Simulation summary

crystal	method	remark	Schottky barrier to the conduction band [eV]	Schottky barrier to the valence band [eV]
Pt2Te3(0001) contact to Dy2O3(110)	r2SCAN+rVV10 with HSE06 band edges	this method failed a lab check: a barrier's change between two metals on one substrate; 4f levels left out	3.53	1.96
NiAs/InP(100) contact	r2SCAN with HSE06 band edges	this method failed a lab check: a barrier's change between two contacts on one III–V crystal; this method failed a lab check: a barrier's change between two nitrides or other such compounds on Si or Ge	0.323	1.01
TiRu(110) contact to Si3Ge(112) [diamond structure (110)]	r2SCAN+rVV10 with HSE06 band edges	this method failed a lab check: a barrier's change between two metals on one substrate	0.402	0.423
Ag(110) contact to Cu2HgSiS4(010)	r2SCAN+rVV10 with HSE06 band edges	this method failed a lab check: a barrier's change between two metals on one substrate	0.232	1.41
TiIr3(100) contact to cubic CdSe(100)	r2SCAN+rVV10 with HSE06 band edges	this method failed a lab check: a barrier's change between two metals on one substrate	-0.428	1.82
Fm-3m Al(111) on P3121 Te(10-10), fit 2	r2SCAN+rVV10 with HSE06 band edges	this method failed a lab check: a barrier's change between two metals on one substrate	0.277	0.135
NbAu2(10-11) contact to CaO(100)	r2SCAN+rVV10 with HSE06 band edges	this method failed a lab check: a barrier's change between two metals on one substrate	2.09	3.23
Ru(0001) contact to Ba2NF(0001)	r2SCAN+rVV10 with HSE06 band edges	this method failed a lab check: a barrier's change between two metals on one substrate	1.25	0.591
ZrSi/CdSe(10-10) contact	r2SCAN with HSE06 band edges	this method failed a lab check: a barrier's change between two contacts on one III–V crystal; this method failed a lab check: a barrier's change between two nitrides or other such compounds on Si or Ge	-0.286	1.70
PdTe2(0001) contact to BaZnO2(0001), lattice match 2	r2SCAN+rVV10 with HSE06 band edges	this method failed a lab check: a barrier's change between two metals on one substrate	2.35	1.63
Fd-3m YPt2(111) on C2/c Nb2O5(100)	r2SCAN+rVV10 with HSE06 band edges	this method failed a lab check: a barrier's change between two metals on one substrate	0.216	3.89
Td-MoTe2/α-In2Se3 monolayer (octahedral In down) contact	r2SCAN+rVV10 with HSE06 band edges	this method failed a lab check: a barrier's change between two contacts, against spectra	-0.180	1.72